Calculations on the reaction H2O* + I* → HI* + OH* on the Al/Ni-terminated NiAl(110) surface with rev-vdW-DF2 yield a stretched O-H bond length in the TS geometry (bond breaking) of 1.56 Å, a H-I bond length in the transition state (forming bond) of 1.74 Å, a magnitude of the TS imaginary frequency with the slab atoms held fixed of 141 1/cm, a net charge on the adsorbate at the saddle point (Bader partitioning) of -0.85 e and a zero-point energy contribution to the forward activation barrier of -0.15 eV.
Calculations on the reaction HCOOH* → HCOO* + H* on Mo(110) precovered with 6.2 O per nm² (1.12 nm² cell) with rev-vdW-DF2 (remark: the barrier may be too high, as the path starts above the reactants' lowest state) yield a stretched O-H bond length in the TS geometry (bond breaking) of 1.26 Å, a magnitude of the TS imaginary frequency with the slab atoms held fixed of 1104 1/cm, a net charge on the adsorbate at the saddle point (Bader partitioning) of -0.39 e and a zero-point energy contribution to the forward activation barrier of -0.17 eV.